Simulation summary

With r2SCAN, we obtain for RaSrInSbO6 (space group F-43m) an average partial charge on radium by Bader partitioning of 1.61 e, an average partial charge on strontium by Bader partitioning of 1.66 e, an average partial charge on indium by Bader partitioning of 2.03 e, an average partial charge on antimony by Bader partitioning of 3.07 e and an average partial charge on oxygen by Bader partitioning of -1.39 e. Calculations on Y₃Rh₂Cu (space group #164) with r2SCAN yield an average partial charge on yttrium by Bader partitioning of 1.58 e, an average partial charge on rhodium by Bader partitioning of -1.83 e and an average partial charge on copper by Bader partitioning of -1.10 e. With r2SCAN, we obtain for Ca₂IrPtSn₄ (space group #38) an average partial charge on calcium by Bader partitioning of 1.39 e, an average partial charge on iridium by Bader partitioning of -1.55 e, an average partial charge on platinum by Bader partitioning of -1.54 e and an average partial charge on tin by Bader partitioning of 0.08 e. Calculations on CdCrPuO₆ (space group #163) with r²SCAN+U yield an average partial charge on cadmium by Bader partitioning of 1.45 e, an average partial charge on chromium by Bader partitioning of 1.90 e, an average partial charge on plutonium by Bader partitioning of 2.72 e and an average partial charge on oxygen by Bader partitioning of -1.01 e. With r²SCAN+U+rVV10, we obtain for TlAgFeCl₅ (space group #15) an average partial charge on thallium by Bader partitioning of 0.79 e, an average partial charge on silver by Bader partitioning of 0.63 e, an average partial charge on iron by Bader partitioning of 1.59 e and an average partial charge on chlorine by Bader partitioning of -0.60 e. With r²SCAN+rVV10, we obtain for C₇H₁₅B₁₀N (space group #2) an average partial charge on carbon by Bader partitioning of -0.23 e, an average partial charge on hydrogen by Bader partitioning of -0.36 e, an average partial charge on boron by Bader partitioning of 0.84 e and an average partial charge on nitrogen by Bader partitioning of -1.30 e. With r²SCAN+U, we obtain for FeGaF₅ (space group #71) an average partial charge on iron by Bader partitioning of 1.63 e, an average partial charge on gallium by Bader partitioning of 2.24 e and an average partial charge on fluorine by Bader partitioning of -0.77 e. With r²SCAN+U, we obtain for MgInNpCl₆ (space group #163) an average partial charge on magnesium by Bader partitioning of 1.74 e, an average partial charge on indium by Bader partitioning of 0.85 e, an average partial charge on neptunium by Bader partitioning of 2.12 e and an average partial charge on chlorine by Bader partitioning of -0.79 e. Calculations on C₄H₂N₂O₂STl₂ (space group #14) with r²SCAN+rVV10 yield an average partial charge on thallium by Bader partitioning of 0.73 e, an average partial charge on carbon by Bader partitioning of 0.87 e, an average partial charge on oxygen by Bader partitioning of -1.28 e, an average partial charge on nitrogen by Bader partitioning of -1.33 e, an average partial charge on hydrogen by Bader partitioning of 0.28 e and an average partial charge on sulfur by Bader partitioning of -0.27 e. Calculations on Sc₃Te₂Se (space group #12) with r2SCAN yield an average partial charge on scandium by Bader partitioning of 1.52 e, an average partial charge on tellurium by Bader partitioning of -1.40 e and an average partial charge on selenium by Bader partitioning of -1.76 e. With r²SCAN+rVV10, we obtain for Ba6AsP2Cl3 (space group C2/m) an average partial charge on barium by Bader partitioning of 1.38 e, an average partial charge on arsenic by Bader partitioning of -1.86 e, an average partial charge on phosphorus by Bader partitioning of -1.89 e and an average partial charge on chlorine by Bader partitioning of -0.88 e. With r2SCAN, we obtain for SmCdGa (space group P-62m) an average partial charge on samarium by Bader partitioning of 1.40 e, an average partial charge on cadmium by Bader partitioning of -0.36 e and an average partial charge on gallium by Bader partitioning of -1.04 e. With r²SCAN+rVV10, we obtain for CsPb₂HgBr₈ (space group #2) an average partial charge on cesium by Bader partitioning of 0.86 e, an average partial charge on lead by Bader partitioning of 1.22 e, an average partial charge on mercury by Bader partitioning of 0.74 e and an average partial charge on bromine by Bader partitioning of -0.51 e. With r²SCAN+rVV10, we obtain for Ba₃InS₄Cl (space group #140) an average partial charge on barium by Bader partitioning of 1.51 e, an average partial charge on indium by Bader partitioning of 1.31 e, an average partial charge on sulfur by Bader partitioning of -1.25 e and an average partial charge on chlorine by Bader partitioning of -0.83 e. With r²SCAN+U, we obtain for Cu₃GaV₄O₁₄ (space group #1) an average partial charge on copper by Bader partitioning of 1.19 e, an average partial charge on gallium by Bader partitioning of 2.05 e, an average partial charge on vanadium by Bader partitioning of 2.31 e and an average partial charge on oxygen by Bader partitioning of -1.06 e. Calculations on LaYZn₂As₂O₂ (space group #99) with r2SCAN yield an average partial charge on lanthanum by Bader partitioning of 2.01 e, an average partial charge on yttrium by Bader partitioning of 2.16 e, an average partial charge on zinc by Bader partitioning of 0.52 e, an average partial charge on arsenic by Bader partitioning of -1.21 e and an average partial charge on oxygen by Bader partitioning of -1.39 e. Calculations on YbCo₅P₃ (space group #62) with r2SCAN yield an average partial charge on ytterbium by Bader partitioning of 1.47 e, an average partial charge on cobalt by Bader partitioning of 0.12 e and an average partial charge on phosphorus by Bader partitioning of -0.68 e. Calculations on Y₃P₂Se (space group #164) with r2SCAN yield an average partial charge on yttrium by Bader partitioning of 1.81 e, an average partial charge on phosphorus by Bader partitioning of -1.98 e and an average partial charge on selenium by Bader partitioning of -1.48 e. With r2SCAN, we obtain for La₆InGe₂ (space group #71) an average partial charge on lanthanum by Bader partitioning of 0.86 e, an average partial charge on indium by Bader partitioning of -1.94 e and an average partial charge on germanium by Bader partitioning of -1.60 e. With r2SCAN, we obtain for CaAg₂Zn₄ (space group #139) an average partial charge on calcium by Bader partitioning of 1.36 e, an average partial charge on silver by Bader partitioning of -0.37 e and an average partial charge on zinc by Bader partitioning of -0.15 e. Calculations on Cr₄PtGa₁₇ (space group #216) with r2SCAN yield an average partial charge on chromium by Bader partitioning of 0.32 e, an average partial charge on platinum by Bader partitioning of -1.31 e and an average partial charge on gallium by Bader partitioning of 0.00 e. With r2SCAN, we obtain for Zr₂SbS (space group #160) an average partial charge on zirconium by Bader partitioning of 1.51 e, an average partial charge on antimony by Bader partitioning of -1.25 e and an average partial charge on sulfur by Bader partitioning of -1.76 e. With r2SCAN, we obtain for Ni3Pd5 (space group Cmmm) an average partial charge on nickel by Bader partitioning of 0.31 e and an average partial charge on palladium by Bader partitioning of -0.19 e. With r2SCAN, we obtain for TiV6Mo3 (space group P21/m) an average partial charge on titanium by Bader partitioning of 0.88 e, an average partial charge on vanadium by Bader partitioning of 0.28 e and an average partial charge on molybdenum by Bader partitioning of -0.86 e.